Task: estimate the dielectric-dependent range-separated hybrid r2SCAN result for palladium adatom on a free-standing trigonal-prismatic (2H) WSe2 monolayer (remark: such values missed their lab check).
Answer: transition level above valence band (+1/0) -0.03 eV, transition level below conduction band (+1/0) 2.61 eV and transition level relative to the vacuum level (+1/0) -5.80 eV